Simulation summary

Task: estimate the r²SCAN+rVV10//rev-vdW-DF2 result for the dissociation step *CH2CCH → *CH2C + *CH on the (110) facet of RuAl terminated by both Al and Ru (remark: the same calculation in rev-vdW-DF2 missed its lab check; the slab's lower magnetic state isn't used).
Answer: transition-state energy relative to the adsorbed reactant 0.91 eV

Q: What does RPBE//rev-vdW-DF2 give for the reaction Mo((CH3)3CN)2(N(CH3)2)2* → Mo((CH3)3CN)2(N(CH3)2)* + N(CH3)2* on Mo(110) precovered with 14.3 Zn per nm² (1.75 nm² cell) (remark: DFT didn't follow the whole path; the reactant is unbound in this method, so this means little)?
A: The transition-state energy relative to the adsorbed reactant is 0.57 eV.

Q: What does RPBE//rev-vdW-DF2 give for adsorbed CHCC → adsorbed CCC + adsorbed H on θ-CuAl2(101) with Al/Cu termination (remark: the surface itself rearranges)?
A: The transition-state energy relative to the adsorbed reactant is 1.72 eV.

Q: What does r²SCAN+rVV10//rev-vdW-DF2 give for the elementary step SiF3N(CH3)2* → N(CH3)2* + SiF3* over Mo/Si-terminated MoSi2(110) (tetragonal phase) (remark: the same calculation in rev-vdW-DF2 missed its lab check; DFT didn't follow the whole path)?
A: The transition-state energy relative to the adsorbed reactant is 0.43 eV and the transition-state energy relative to the gas-phase reactant is -0.42 eV.